Simulation summary

We ran rev-vdW-DF2 on the reaction CCHC(O)CHCC* → CCCHCO* + CHC* on Mo(110) (remark: not checked against measurements) and found that its ΔE_rxn (species adsorbed separately) is -0.42 eV.

When an isolated neutral Hf–Pb atom pair (lowest electronic state found, head-on collision, by centre-of-mass energy) is calculated with scalar-relativistic Hartree-Fock (remark: not checked against measurements; lacks spin-orbit coupling, which matters here), the distance of closest approach at 1 eV is 2.314 angstrom, the distance of closest approach at 3 eV is 2.184 angstrom, the distance of closest approach at 10 eV is 1.905 angstrom, the distance of closest approach at 30 eV is 1.613 angstrom and the distance of closest approach at 100 eV is 1.295 angstrom.

We ran HSE06 on interstitial Mg in zinc-blende GeSi [F-43m] (ordered model, charge +2) and found that its direction-independent on-site spring constant k of magnesium is 7.4 eV/Å².

When the reaction O-H* + AlEt3 → O-AlEt2* + C2H6 (first ligand exchange) on amorphous Ta2O5 with 4.7 OH per nm² (1.27 nm² cell) is calculated with transition-state theory on HSE06-D3(BJ)//r²SCAN+rVV10 (remark: r2SCAN+rVV10 missed its lab check on barriers; one patch of a glass that a learned potential made), the log10 k_ads→TS (k in s⁻¹) at 100 °C is 6.6, the log10 k_ads→TS (k in s⁻¹) at 200 °C is 7.6, the log10 k_ads→TS (k in s⁻¹) at 300 °C is 8.3 and the log10 k_ads→TS (k in s⁻¹) at 400 °C is 8.7.

When the etch step HF(g) → F (on 2 Cu) + H (on 3 Cu) (HF breaking its H-F bond) on (110)-oriented copper with a clean surface (1.08 nm² cell) is calculated with rev-vdW-DF2//r²SCAN+rVV10 (remark: not checked against measurements), the E_ads before reaction (negative = bound) is -0.22 eV and the energy of the product relative to the separated reactants is -0.61 eV.

When the aqueous reaction Si(OH)3(SiH2CH3) + H2O → SiH3(CH3) + Si(OH)4 (undissociated molecules at 1 mol/L in pure water, no explicit solvent) is calculated with DLPNO-CCSD(T)/CBS//B3LYP-D4 plus ωB97M-V/SMD solvation (remark: checked against only a few measurements), the Gibbs free energy of reaction at 25 °C is -129.7 kJ mol⁻¹.

We ran HSE06 on r²SCAN geometries on an In atom (bonded to 5 O at 2.10 to 2.29 Å) in In-Zn-O in the amorphous phase (In:Zn at. ratio 5:1) (defect-free, quenched sample 2) (remark: such values missed their lab check, which had only other elements; a learned potential made the glass) and found that its quadrupole coupling constant C_Q of ¹¹⁵In is -156 MHz.

We ran ωB97M-V/SMD//B3LYP-D4 on the aqueous cleavage of the Si-O bond of Si(OPO(OH)2)(OSiH3)2-OSiH3 (a cluster model of SiO2) by water (3 further explicit waters, in pure water, associative path) (remark: this method missed its lab check) and found that its G(TS4) − G(separated reactants) for Si-O cleavage at 25 °C is 42.7 kJ mol⁻¹ and its G(product complex) − G(separated reactants) at 25 °C is -3.8 kJ mol⁻¹.

When the dissociation of RuOBr3⁻ into RuOBr2 and Br⁻ in the gas phase is calculated with ωB97M-V//ωB97X-D3(BJ) (remark: not checked against measurements; a ground state's spin is unsure), the 0 K dissociation energy is 2.50 eV.

We ran optB86b-vdW on a parallel bilayer of H-MoTe2 in AbA BcB stacking (under a vertical pressure of 2 GPa, sites lettered from the bottom, anions in capitals) (remark: not checked against measurements) and found that its valence band maximum with respect to the top-surface vacuum level is -4.843 eV and its E_CBM w.r.t. the vacuum above the top surface is -4.047 eV.

When a Zr atom (bonded to 4 Cl, and to 2 Ir of the surface) of intact adsorbed ZrCl4 on bare Ir(111) (coverage 0.98 per nm²) is calculated with r²SCAN ΔSCF on r²SCAN+rVV10 geometries (remark: its lab check passed, but had no case like this; its calibration, in a metal, may not carry over; less sure for a transition metal in a compound), the binding energy of the Zr 3d5/2 photoemission line (zero at the Fermi level, calibrated using one measured line) is 180.46 eV.

When the reaction O-WF5* + H2O → O-WF4(OH)* + HF (co-reactant's ligand exchange; following O-H* + WF6 → O-WF5* + HF; the grafted W is bonded to one O and one OH of the surface) on amorphous InGaZnO4 with 6.9 OH per nm² (1.16 nm² cell) is calculated with RPBE//r²SCAN+rVV10 (remark: r2SCAN+rVV10 missed its lab check on barriers; one patch of a glass that a learned potential made), the energy barrier measured from the adsorbed state is 0.71 eV, the E_TS − E(separated reactants) is 0.59 eV and the reverse barrier from the adsorbed products is 0.52 eV.